Within r2SCAN+rVV10, Pb substituting for Sn (Pb(Sn)) in TlSnGaF6 in P3 (1/6 substitution) (remark: doubtful: it includes the strain energy of another functional's geometry) is found to have a ΔE_sub of -0.65 eV. Within DFT-PBEsol, N substituting for O (N(O)) (site 4 of 4) in SrPbHf2O6 in Amm2 (1/18 substitution) is found to have a ΔE_sub of 5.18 eV.